First-principles data

1. amorphous Si28B6P4O75 (BPSG, 3 B : 2 P : 14 Si), reaction B-O + H2O → B-OH + H-O of one molecule with one B-O bond, at one 1.37 Å bond picked for a low transition state, with the attacked B bonded to 3 O, and the leaving O to 1 B and 1 Si at an angle of 123° to the bond, in the product: r²SCAN+rVV10 (remark: the glass is a bond-switching model; other bonds change too) distance from the attacked B to the leaving O 3.12 Å, distance from the attacked B to the molecule's O 1.39 Å, distance from the molecule's O to the transferred H 1.53 Å, distance from the leaving O to the transferred H 1.01 Å
2. Si30B8O72 glass (a borosilicate with cation ratio B:Si = 4:15), reaction B-O + HF → B-F + H-O of one molecule with one B-O bond, in the reaction product of one representative 1.36 Å bond between the attacked B, bound to 3 O, and the leaving O, bridging 1 B and 1 Si at 145°: r²SCAN+rVV10 (remark: the glass is a bond-switching model; the attacked bond doesn't fully break) distance from the attacked B to the leaving O 1.69 Å, distance from the attacked B to the molecule's F 1.39 Å, distance from the molecule's F to the transferred H 2.42 Å, distance from the leaving O to the transferred H 0.98 Å